Calculated properties

DFT (r2SCAN) predicts that monoclinic Sn$_{2}$Si$_{4}$GeC in Pm (at 4.5 GPa) has a volume per atom of 20 Å³ per atom.
rev-vdW-DF2 gives hexagonal MnFe in P$\bar{6}$m2 (ordered, space group P$\bar{6}$m2, 64% unlike pairs) a magnetic moment per atom of 3.0 μB per atom.
hybrid DFT (HSE06) predicts that NiAg5In4 in C2/m has a calculated energy gap of 0.0 eV.
DFT (LDA) gives orthorhombic TiTaIrNi$_{5}$ in Pmm2 (remark: doubtful) a DOS within ~0.2 eV of E$_{F}$ of 0.466 states/eV per atom.